First-principles data

GGA-PBEsol run on Ca2VO4 (I4/mmm, #139), using the Sr2VO4 cell parameters finished: net magnetization = 0.12 μB/atom